| formula | space group | system | functional | remark | result |
|---|---|---|---|---|---|
| Ti at the coincidence interface of Rh(111) with N-terminated wurtzite AlN(000-1) | - | one solute atom per 0.75 nm², matched at 4:3 surface cells, rotated by 30°, AlN strained by -0.1% and -0.1% | RPBE | the same calculation in r2SCAN missed its lab check; an idealized interface, with no sites tried inside the AlN | ΔW_sep per solute atom (Rice-Wang), solute on the Rh fracture surface, negative for embrittlement 0.48 eV |
| wurtzite AlN | P63mc | C on N's site next to C on N's site, charge +1, spin 1/2, about Cs symmetry, nucleus: Al with 4 N at 1.88 to 1.90 Å, 4.92 Å from the atom with the most spin, mean of 2 alike | DD-PBE0 on HSE06 geometries | this charge is never the stable one | ²⁷Al quadrupolar coupling constant 1.71 MHz; Voronoi spin population of the atom 0.003 electrons |
| ordered GeSe₀.₂₅S₀.₇₅ | P1̄, no. 2 | La_Ge, ordered compound, not a random alloy, Wyckoff site 2i, 3 × S at d_avg = 2.44 Å | r2SCAN+rVV10 | - | lanthanum Bader net charge at a total defect charge of +1 1.86 e |
| NiCp(NO) adsorbed on Si-terminated NiSi2(111) precovered with 5.2 I per nm² | - | 1.15 nm² cell | optB88-vdW//rev-vdW-DF2 | the same calculation in rev-vdW-DF2 missed its lab check on clean surfaces; an adsorbed state may be short-lived | surface binding energy of the adsorbate, E_b (negative if bound) -0.82 eV |
| reaction Si(CH₃)(NH₂)₂-NHSiH₃ + HF + HCl (aq, Si-N cleavage, SiCN cluster model) | - | with 3 extra water molecules treated explicitly, 1 mol L⁻¹ preassembled etchant, via an associative pathway | ωB97M-V/C-PCM//B3LYP-D4 | this method missed its lab check | ΔG_RC relative to isolated reactants (T = 25 °C) -38.2 kJ/mol; activation free energy from the separated reactants to the first transition state (Si–F bond formation) at 25 °C -19.7 kJ/mol; relative free energy ΔG of the adduct IM1 at 25 °C (separated reactants taken as zero) -111.9 kJ/mol; free energy of intermediate 2 (an adduct) with respect to the isolated reactants at 25 °C -50.3 kJ/mol; G_rel of the 3rd intermediate (adduct, T = 25 °C, zero at isolated reactants) -85.3 kJ/mol; ΔG(separated reactants → product complex) at 25 °C -144.7 kJ/mol |
| W(110) (clean surface) | - | N atom (bonded to 2 C and Si, and to W of the surface) of intact adsorbed SiMe3(NEt2), adsorbed at a surface density of 0.88 × 10¹⁴ per cm² | PBEsol ΔSCF on r2SCAN+rVV10 geometries | its lab check passed, but had no case like this | N 1s core-level binding energy relative to E_F (calibrated against one experimental peak) 399.42 eV |
| bare Ta(110) | - | C atom (in C6H18HfN3; bonded to 3 H and N; C-N 1.47 Å; one of 5 alike) of the adsorbed product of the step Hf(NMe2)4 → Hf(NMe2)3* + NMe2*, coverage 0.81 per nm² | RPBE ΔSCF on r2SCAN+rVV10 geometries | not checked against measurements; the product may have lower forms | core-level C 1s binding-energy shift (relative to C bonded to 3 H and N in gaseous Hf(NMe2)4, a mean over 8 such atoms, after adding the adsorbate-free surface's work function) -0.54 eV |
| bare tetragonal SrTiO3(001), TiO2-ended | - | ordered monolayer of the phosphonic acid C10H6F17O3P (R-PO(OH)2 → RPO3H* + H*, R = 1H,1H,2H,2H-perfluorodecyl, H* on a surface anion), 1.65 molecules/nm², 1 per cell | rev-vdW-DF2 | this kind of calculation missed its lab check; such tilts were far too large | cant angle of the chains from the surface normal 65 deg |
| SiO₂ (amorphous, free surface OH: 1.4 nm⁻²) | - | etch step (*O)3Si(OH) + H2O(g) + H2O(g) → (*O)2Si(OH)2 + *OH + H2O(g) (H2O breaking the Si-O back bond, with a second H2O as the proton's relay), Si center with Si-O distances of 1.62, 1.64, 1.64 and 1.66 Å before reaction, 1.66 Å bond cleaved, 1.45 nm² simulation cell | HSE06-D3(BJ)//r2SCAN+rVV10 | not checked against measurements; one patch of a glass that a learned potential made; one site of one small amorphous model; the surface is metastable, as it has a lower form | energy change on co-adsorbing the two unreacted molecules (negative means bound) -1.86 eV; overall reaction energy (isolated reactants to isolated products) -1.92 eV; energy change on forming the adsorbed products from the separated reactants -2.33 eV; E_des of the gaseous product 0.41 eV |
| reaction SiH3CH3* → SiH2CH3* + H* on Si-terminated MnP-type RhSi(011) (axes b < a < c) precovered with 4.4 CH2CHCH2 per nm² | - | slab cell with a surface area of 1.58 nm² | rev-vdW-DF2 | this method missed its lab check on clean surfaces' barriers; the barrier may be too high, as the path starts above the reactants' lowest state; the saddle is mainly another motion than the bond's breaking; it binds differently on the clean surface | E_TS(covered) − E_TS(clean), both relative to the gas phase 0.86 eV |
| fluorinated m-HfO₂(1̄11) with 18.3 F/nm² | - | ligand transfer F* + Sn(acac)2 → acac* + SnF(acac), which hands acac to a top Hf atom (originally bonded to 5 F and 3 O), 1.31 nm² slab cell | rev-vdW-DF2//r2SCAN+rVV10 | not checked against measurements; the starting site has a lower form; the surface is metastable, as it has a lower form | energy of the most strongly bound state found relative to the separated reactants -2.19 eV; energy of the separated products relative to the most strongly bound state found 1.60 eV |
| reaction Rh(acac)(cod)* + O* → Rh(cyclo[CCH2CH2CHCHCH2CH2CH])(acac)* + OH* on Rh(211) | - | acac: acetylacetonate, cod: 1,5-cyclooctadiene | harmonic transition-state theory on RPBE//rev-vdW-DF2 | an adsorbate's ring lies on the surface, and has nearly left its metal | base-10 logarithm of the per-site reverse rate constant in s⁻¹ at 300 °C and unit coverages -1.5 |